r2SCAN+rVV10 gives TiN(001) on an Y2Si2O7(110) (thortveitite structure) substrate (remark: this method failed a lab check: a work of adhesion's change between two substrates) a contact angle of 111 degrees.